Calculated properties

optB88-vdW run on Pd12 Ti3 Zr1 [P3̄m1] (remark: doubtful: it includes the strain energy of another functional's geometry) finished: formation energy from the elements = -0.7 eV per atom
BLYP run on Ag1 Cl3 Mg1 [P2₁/m], neutral missing Ag atom (v_Ag), 40-atom supercell, elemental reference states (remark: doubtful: it includes the strain energy of another functional's geometry) finished: formation energy E_f = 0.9 eV
LDA run on As1 Se3 Ti3 [P6₃/m], (112̄0) face, film thickness 9.8 Å finished: work function = 4.5 eV
SCAN+rVV10 run on K2 Pd1 S2 [Immm], (100) face, film thickness 10.8 Å finished: valence band maximum below the vacuum level = 3.0 eV
r²SCAN run on Cd1 Hg1 Mg1 S3 [Imm2], (010) face, film thickness 4.1 Å finished: surface energy σ = 0.4 J m-2
PBEsol run on Fe5SiGe2 [I4/mmm] finished: D_calc = 8.582 g/cm^3, ⟨d_NN⟩ = 2.423 Å, cell length a = 5.587 Å, lattice parameter c = 5.612 Å, mean Si–neighbor distance (8 nearest neighbors) = 2.423 Å, mean Ge–neighbor distance (8 nearest neighbors) = 2.423 Å
PET-OMat-S (machine-learned potential) run on Ge1 Pb4 Te5 [I4], (110) face, film thickness 7.1 Å finished: surface energy σ = 0.2 J m-2
r²SCAN run on wolframite-type ferrous molybdate [P2/c], (110) face, film thickness 10.7 Å (remark: doubtful) finished: work function = 5.5 eV
DD-r2SCANH run on alpha-BaZrP₂O₈, neutral O self-interstitial (Oᵢ), 36-atom supercell finished: calculated widest band gap in the vicinity of the Fermi level = 7.293 eV, calculated energy separation between the highest filled and lowest empty states = 7.293 eV
PBEsol run on Al3 Ga3 S6 Se1 Te2 [Cm] finished: V/N = 24 Å3/atom
r2SCAN+SOC run on CdZn4S2Se3 [R3m] (remark: doubtful: it includes the strain energy of another functional's geometry) finished: formation energy from the elements = -0.9 eV per atom
LDA run on Ba1 Bi2 O6 [P3̄1m], (112̄0) face, film thickness 11.2 Å finished: CBM depth below vacuum = 6.1 eV
HSEsol run on Rh2 Zr1 [Pnma], (100) face, film thickness 5.5 Å finished: calculated bandgap energy = 0.0 eV
optB88-vdW run on Hf2 Ir1 Ta1 [P4/mmm] finished: density of states within about 0.4 eV of the Fermi energy = 0.850 states/eV per atom
r2SCAN+D3(BJ)+SOC run on In2Ga4Te5Se [Cm], sheet, 1 layer (remark: doubtful) finished: valence band maximum below the vacuum level = 5.2 eV
PBEsol run on Cu1 Ni3 [P4/mmm], (110) face, film thickness 8.7 Å finished: magnetic moment = 0.5 μB per atom
r²SCAN run on Al2 Ba1 La1 O6 [Fm3̄m] finished: density of states within about 0.4 eV of the Fermi energy = 0.627 states/eV per atom
PBEsol run on Cs3 F1 H2 [P3̄m1], neutral missing Cs atom (v_Cs) (next to 3 F and 3 H), 24-atom supercell, elemental reference states finished: formation energy E_f = 2.8 eV
vdW-DF3-opt2 run on MgZn2-type KAg₂, (101̄0) face, film thickness 14.9 Å finished: density of states within about 0.2 eV of the Fermi energy = 0.308 states/eV per atom
HSE06 run on Ba2 Fe1 O6 Zr1 [I4/mmm], neutral missing Ba atom (v_Ba), 30-atom supercell, elemental reference states (remark: doubtful: it includes the strain energy of another functional's geometry) finished: formation energy E_f = 9.2 eV
PBEsol run on F6 La1 Na1 Sr1 [P3], O dopant on a F site (O_F) (next to 8 F, 1 La, 1 Na and 2 Sr), dopant: O, 8.33% finished: calculated widest band gap in the vicinity of the Fermi level = 4.573 eV, calculated energy separation between the highest filled and lowest empty states = 0.641 eV
HSE12s run on Sc2Ni3Zn [P63/mmc], Ti substituting for Sc, 1 in 12 finished: density of states within about 0.4 eV of the Fermi energy = 0.499 states/eV per atom
r²SCAN run on Ge7 Ti10 [P3̄1m], vanadium dopant on a Ti site (site 2 of 3), 1 of 20 replaced finished: cell length a = 7.658 Å, lattice parameter c = 5.290 Å, average distance from the dopant site to its 8 nearest neighbors = 2.674 Å, relative variation of the volume per atom = -0.743 %
r²SCAN run on Mo4 Ta2 Ti5 W1 [I4/mmm] finished: D_calc = 9.936 g/cm^3, ⟨d_NN⟩ = 2.738 Å, cell length a = 4.514 Å, lattice parameter c = 19.18 Å, mean W–neighbor distance (8 nearest neighbors) = 2.802 Å, mean Ti–neighbor distance (8 nearest neighbors) = 2.768 Å